Computed values

Ga5AlP4As2 (Cm); hybrid DFT (HSE06); heat of formation -0.52 eV/atom
Ba2GaSn6 (Fm-3m, #225), (110) surface plane, 7.2 Å thick film; DFT (r2SCAN); average nearest-neighbor distance 3.069 Å; film thickness (nucleus to nucleus) 6.230 Å; minimum nearest-neighbour distance 2.867 Å
NbSnS2Se2 (P-3m1, #164), In on the Sn site (InSn), sublattice concentration 1/4; r²SCAN+rVV10; substitution energy E_sub -0.07 eV
Ba2SrO3 (Immm, #71), Br on the O site (BrO) (site 2 of 2), 6.67% Br-doped; r²SCAN+D3(BJ); calculated largest energy gap near the Fermi level 2.611 eV; calculated energy of the lowest unoccupied state relative to the highest occupied state 0.000 eV